First-principles data

Formula & Symmetry & Method & Formation energy [eV per atom] \\
\hline
Ca6Bi3O & Cmc21 & r²SCAN+rVV10 & -1.35 \\